Calculated properties

Formula & Symmetry & System & measured & Method & Remark & Result \\
\hline
Ca2RhAl3 & R-3m & - & - & r²SCAN+SOC & - & density of states within about 0.4 eV of the Fermi energy 0.473 states/eV per atom \\
Ti2WAl & Fm-3m & - & - & r2SCAN meta-GGA & - & formation energy from the elements -0.3 eV atom⁻¹ \\
BaHfAs2 & P63/mmc & (11-20) face, film thickness 6.0 Å & - & HSE06 hybrid DFT & - & electron work function 3.3 eV \\
Al6BP7 & R3m & neutral vacant aluminum site (Va_Al) (site 5 of 6), 56-site supercell & - & DFT-LDA & doubtful: the moment doesn't fit the electron count, so bands are partly filled on this k-mesh & net spin magnetic moment per cell 1.22 μB; maximum spin magnetic moment on a single atom 0.579 μB \\
TaMnFeSn & F-43m & (110) surface, 8.6 Å film & - & r2SCAN meta-GGA & - & magnetization M 1.2 μ_B/atom \\
SrCaMg8Ge6 & I4/mmm & - & - & WC & - & calculated VBM–CBM gap 0.0 eV \\
V5Mn6Ge & Cmmm & - & - & DFT (PBEsol) & - & mean atomic volume 11 Å3/atom \\
TaW2Mo & Imm2 & (010) surface, 4.5 Å film & - & optB86b-vdW & doubtful: it includes the strain energy of another functional's geometry & surface energy σ 3.3 J/m^2 \\
Ru2RhCoAl4 & R3m & nickel on the ruthenium site (Ni_Ru) (8-fold site), sublattice concentration 1/8 & - & DFT (PBEsol) & - & density of states within about 0.4 eV of the Fermi energy 0.453 states/eV per atom \\
TiTaNi2Al2Si2 & Pmm2 & - & - & HSE12 & - & bulk modulus B 147 GPa \\
Ta2NbMo3 & P4/mmm & (110) face, film thickness 6.8 Å & - & HISS & - & electron work function 4.8 eV \\
CaZnGa3 & I-4m2 & (100) face, film thickness 6.2 Å & - & PET-OMAD-S (machine-learned potential) & - & surface energy σ 0.8 J/m^2 \\
InGaSe2 & Pmma & cadmium on the indium site (Cd_In), sublattice concentration 1/8 & - & MACE-MPA-0+D3(BJ) (machine-learned potential) & - & substitution energy 0.5 eV \\
MgTaPt2 & - & (110)-oriented slab, thickness ~12 Å, In replacing the outermost Mg atoms & - & DFT (PBEsol) & - & electron work function 4.7 eV \\
BaV2O6 & P21/c & (010) face, film thickness 10.6 Å & - & DFT (PBEsol) & - & E_vac − E_VBM 6.6 eV \\
Hf3Zr2CN4 & R3m & neutral vacant zirconium site (Va_Zr) (site 1 of 2), supercell size: 30 atoms, reference: pure elements & - & optB88-vdW & doubtful: it includes the strain energy of another functional's geometry & E_form 2.8 eV \\
ZnTe & C222 & - & ZnTe (zincblende, F-43m): refractive index 3.06 (single crystal, at 589 nm, 298 K) & HSE06 hybrid DFT & - & optical absorption threshold at 10 per micron 2.712 eV; reflectivity at 589 nm 32.74 %; RI at 589 nm 3.672; k at 589 nm 0.094; RI at 193 nm 1.528; k at 193 nm 2.402 \\
Cu6NbWTe8 & P-4m2 & neutral copper antisite on the tellurium site (Cu_Te) (next to 3 Cu and 1 W), supercell size: 32 atoms, reference: pure elements & - & SG4 & doubtful: it includes the strain energy of another functional's geometry & E_form 2.9 eV \\
Co3Ga2Al2 & R-3m & - & - & DFT (PBEsol) & - & lowest optical-branch frequency at the BZ center (negative for an imaginary mode) 112.4 cm^-1 \\
Ti3NbFe2 & P4/mmm & (110) face, film thickness 8.3 Å & - & DFT-LDA & - & density of states within about 0.2 eV of the Fermi energy 0.924 states/eV per atom \\
Sc3CuAl2 & P4/mmm & - & - & HSE12s & - & elastic modulus C33 108.7 GPa; elastic modulus C44 81.49 GPa; ν_VRH 0.241; longitudinal acoustic velocity (polycrystalline average) 6.409 km/s; shear sound speed (polycrystalline) 3.746 km/s; elastic Debye temperature θD 464.8 K \\
Zn4Si3GeO12 & Cm & - & - & r2SCAN meta-GGA & - & mean atomic volume 13 Å3/atom \\
ZrIr2 & I41/amd & Nb substituting for Zr, 1 in 8 & - & r2SCAN meta-GGA & - & substitution energy 0.6 eV \\
Mg2CuAs2O8 & P-1 & - & - & mTASK & doubtful & calculated maximum gap around the Fermi energy 2.844 eV \\
SrCaHgP2 & Cmc21 & neutral P-on-Hg antisite, 30-atom cell, from the pure elements & - & MACE-MPA-0 (machine-learned potential) & - & E_form 0.8 eV \\
ScSbSe3 & - & ultrathin sheet & - & HSE06 hybrid DFT & - & EA 4.4 eV \\
In2Ga2AlAs5 & I-4m2 & (100) face, film thickness 6.2 Å & - & r²SCAN+SOC & doubtful: it includes the strain energy of another functional's geometry & surface energy σ 0.7 J/m^2 \\
In5GaP5Sb & Pmm2 & neutral vacant indium site (Va_In) (site 5 of 5), 24-site supercell & - & DFT (PBEsol) & doubtful & net spin magnetic moment per cell 0.361 μB; maximum spin magnetic moment on a single atom 0.084 μB \\
GeS2 & Fdd2 & - & - & HSE06 hybrid DFT & - & calculated smallest valence-to-conduction band gap at the same k-point 3.604 eV \\
Mg2Si & P-62m & (10-10) face, film thickness 6.1 Å & - & HSE06 hybrid DFT & - & electron work function 4.0 eV \\
SrCu & R-3m & (11-20) face, film thickness 8.5 Å & - & BEEF-vdW & doubtful: it includes the strain energy of another functional's geometry & surface energy σ 0.6 J/m^2 \\
LuBiO4 & P2/c & (001) face, film thickness 5.4 Å & - & vdW-DF2 & doubtful: it includes the strain energy of another functional's geometry & surface energy σ 0.9 J/m^2 \\